First-principles data

Compound	Symmetry	Case	Functional	Result
V-Cr compound VCr7	I4/mmm	at 2 GPa	LDA	DOS near EF (about ±0.2 eV) 0.617 states/eV per atom
V-Mn-Al compound V3Mn2Al	P4/mmm	-	PET-OMat-S (machine-learned potential)	incompressibility 177 GPa
scandium tin bromide (ScSnBr5)	Immm	-	HSE06	calculated direct band gap 3.236 eV
TaNbVWTe8	Cm	-	HSE06	DOS near EF (about ±0.4 eV) 0.210 states/eV per atom; spin polarization around the Fermi energy -10.48 %; largest on-site spin moment 1.891 μB